First-principles data

We ran r2SCAN on an H on metal at an O vacancy holding one H (charge -1; with two electrons trapped on metals) in InGaZnO4 in the amorphous state (remark: such values missed their lab check, which had only other elements; a learned potential made the glass; most sites may ionize in a larger cell; some sites aren't minima in HSE06; some sites include a lasting rearrangement of the glass; most sites are probably less stable than at charge +1) and found that its mean magnitude of the ²H quadrupolar coupling constant C_Q over 66 sites is 0.066 MHz, its ²H C_Q magnitude (min. of 66 sites) is 0.028 MHz, its ²H quadrupole coupling e²qQ/h (C_Q), largest magnitude among 66 sites is 0.102 MHz, its 1σ scatter of absolute ²H C_Q values over 66 sites is 0.016 MHz, its site-averaged ²H quadrupolar coupling magnitude abs(C_Q) over 7 sites bonded to 1 Ga is 0.077 MHz and its size of the quadrupole coupling C_Q of ²H, mean over the 14 sites where it's bonded to 1 Ga and 1 Zn is 0.071 MHz.

We ran r2SCAN on a hydroxyl's H at interstitial H (charge +1) in a-InZnO (In:Zn = 2:1) (remark: such values missed their lab check, which had only other elements; a learned potential made the glass; some sites aren't minima in HSE06; some sites include a lasting rearrangement of the glass) and found that its mean magnitude of the ²H quadrupolar coupling constant C_Q over 32 sites is 0.234 MHz, its ²H C_Q magnitude (min. of 32 sites) is 0.143 MHz, its ²H quadrupole coupling e²qQ/h (C_Q), largest magnitude among 32 sites is 0.303 MHz, its 1σ scatter of absolute ²H C_Q values over 32 sites is 0.040 MHz, its ²H NQCC magnitude abs(C_Q), averaged over the 5 sites where its O is bonded to 2 In is 0.211 MHz and its absolute ²H quadrupole coupling constant C_Q, averaged over the 10 sites where the attached O is coordinated by 2 In and 1 Zn is 0.227 MHz.